DFT results

| compound | symmetry | case | functional | result | observed |
|---|---|---|---|---|---|
| HfN | P63/mmc | - | r2SCAN meta-GGA | crystallographic density D_x 13.75 g/cm³; ΔE vs. competing phases -61 meV/atom; cohesive energy E_c 7.49 eV per atom; density of states at the Fermi energy 0.10 per eV per atom | HfN (Fm-3m): density 14 g/cm³ (theoretical density); HfN (NaCl type, Fm-3m): cohesive energy 7.99 eV per atom |
| 2H-PbI2 | P-3m1, no. 164 | temperature: 300 | r2SCAN+rVV10 | c-axis κ_lat at 300 K from first-principles Boltzmann transport (r²SCAN) 0.49 W/m-K | - |
| Sr2Cu2ThSe5 | C2/m | - | strained cells' stresses (r2SCAN+rVV10) | P-wave modulus (AMSET input) 85 GPa | - |
| AgGaSnS4 | I-4, no. 82 | - | r2SCAN+rVV10 | volume per atom 23.6 Å³/atom | - |